Simulation summary

With r2SCAN+U, with independent particles, we obtain for Au2O7V2 in C2/c, No. 15 (gap: own, wavelength: 365, period: 100, width: 30, height: 150) a film's refractive index n at 365 nm of 2.60 and a film's extinction coefficient k at 365 nm of 0.62.

Calculations on Hf2O6Ti in Pbcn, No. 60 with r2SCAN+rVV10 yield a density of 8.18 g/cm³, an energy above competing phases of 24 meV/atom and a cohesive energy of 7.61 eV/atom.

Calculations on NdPrTe in I4/mmm, No. 139 with Meep, on r2SCAN yield a wire-grid extinction ratio at 365 nm of 16.5 dB and a wire-grid transmittance at 365 nm of 66 %.

Calculations on Sb3Y5 in P6_3/mcm, No. 193 with r2SCAN, for the best-conducting or the mean polarisation (remark: above a zero of ε1 at 0.90 eV that is too damped to count) yield an energy of the lowest plasmon for the best-conducting or the mean polarisation of 14.80 eV.

Calculations on the IrZr2(112) surface in I4/mcm, No. 140 with DFT (r2SCAN) yield a work function of 3.80 eV.

With full matrix elements in PBEsol, on HSE06's bands, we obtain for ordered BeSe0.5S0.5 in P-4m2, No. 115 a hole mobility from full matrix elements of 260 cm²/(V s).

With DFT (r2SCAN), we obtain for the Gd5O12Y3(011) surface in I2_12_12_1, No. 24 a surface energy of 1.27 J/m2.

Calculations on ordered Cd0.2Zn0.8Se in I-4m2, No. 119 with r2SCAN+rVV10 yield a formation energy of -0.80 eV/atom.

With strained cells' levels (r2SCAN, without spin-orbit coupling), we obtain for orthorhombic copper zinc silicon sulfide a holes' deformation potential of 1.4 eV.

Calculations on Ba3(PO4)2 (barium orthophosphate) in R-3m, No. 166 with r2SCAN+rVV10 yield a magnetic moment of 0.00 μB/atom.

With r2SCAN+D4, we obtain for ikunolite (Bi4S3) a magnetic moment of 0.00 μB/atom.

Calculations on ordered Mg0.75Zn0.25S in Pmn2_1, No. 31 with DFT (r2SCAN) yield a density of 2.53 g/cm³, an energy above competing phases of 26 meV/atom and a cohesive energy of 3.78 eV/atom.

Calculations on Cu6FeS8Sn in F-43m, No. 216 with DFT (r2SCAN) yield a volume of 18.4 Å³/atom.

With DFT (r2SCAN), we obtain for RaP8 in P-1 a shear modulus of 28 GPa and a Young's modulus of 68 GPa.

Calculations on Pd2Ti3 in P4/mmm, No. 123 with DFT (r2SCAN) yield a root-mean-square Fermi velocity of 2.87 10⁵ m/s, a plasma frequency along a of 3.72 eV, a plasma frequency along b of 3.72 eV and a plasma frequency along c of 2.74 eV.

With DFT (r2SCAN), we obtain for BaCuDyTe3 in Cmcm, No. 63 an electron-phonon coupling λ with 0.05 holes per atom in r2SCAN of 0.152, a logarithmic mean energy of the phonons that couple with 0.05 holes per atom in r2SCAN of 7.8 meV, a superconducting temperature by anisotropic theory with 0.05 holes per atom in r2SCAN of 0.0 K and a superconducting temperature with 0.05 holes per atom in r2SCAN of 0.0 K.

Calculations on BeP4Si2Zn in I-4, No. 82 with DFT (r2SCAN) yield a lattice thermal conductivity in its best direction at 300 K by the Boltzmann equation in r2SCAN of 40.56 W/(m K).

Calculations on perovskite CaNbO3 with DFT (r2SCAN) yield a shear modulus of 83 GPa and a Young's modulus of 215 GPa.

With r2SCAN+rVV10, we obtain for InPbRh3S2 in R-3m, No. 166 a density of 9.07 g/cm³, an energy above competing phases of -31 meV/atom, a cohesive energy of 4.74 eV/atom and a states at Fermi level of 0.03 per eV per atom.

With DFT (r2SCAN), we obtain for MgScTl in P6_3/mmc, No. 194 a bulk modulus of 63 GPa.

With DFT (r2SCAN), we obtain for O4SbY in P-1, No. 2 an electronic permittivity by r2SCAN of 4.02.

Calculations on Y2Se in R-3m with DFT (r2SCAN) yield a root-mean-square Fermi velocity of 2.88 10⁵ m/s, a plasma frequency along a of 2.04 eV, a plasma frequency along b of 2.04 eV and a plasma frequency along c of 2.37 eV.

With DFT (r2SCAN), we obtain for zinc-blende GaP in F-43m a density of 4.12 g/cm³, an energy above competing phases of -455 meV/atom and a cohesive energy of 3.64 eV/atom. In experiments on it, the density is 4.1297 g/cm³ (single crystal, 300 K) and the cohesive energy is 3.677 eV per atom (sphalerite, atomization enthalpy at 298 K, emf).

With GW (G0W0@r2SCAN), we obtain for NaOCN (sodium cyanate) in R3m, No. 160 a calculated band gap of 8.28 eV.